According to hybrid DFT (HSE06), the neutral Cu vacancy in AsCuNa2 (#63) (supercell size: 32 atoms) (remark: doubtful: a missing or small moment may come from starting with too little spin, or none) has a calculated widest gap near the Fermi level of 0.890 eV, a net spin moment of the cell of 0.000 μB and a largest spin moment on one atom of 0.000 μB.
According to hybrid DFT (HSE06), Ag2Cl3Na (#139) has an energy of formation of -1.05 eV/atom.
According to DFT (PBEsol), the neutral P vacancy (6-fold site) in Au2Cs3P2Rb (#6) (supercell size: 32 atoms) (remark: doubtful) has a net spin moment of the cell of 0.249 μB and a largest spin moment on one atom of 0.006 μB.
At the DFT (r2SCAN) level, a neutral Ti vacancy in Ti2CrRh (P4/mmm) (32-atom cell) shows a mean outward shift of the defect site's first shell of neighbours of -0.001 Å and a largest shift of a host atom of 0.087 Å.
According to HSE12, ZrSe2Cl2 (C2/m) has a calculated band gap of 2.23 eV.
According to hybrid DFT (HSE06), Zr4Fe2Pt2SbAs3 (C2) has an energy of formation of -0.78 eV/atom.
At the PET-OMat-S (machine-learned potential) level, YScCu (I4mm) shows an energy of formation of -0.13 eV/atom.
At the hybrid DFT (HSE06) level, Ca2N3Nb (#15) shows a calculated band gap of 2.06 eV.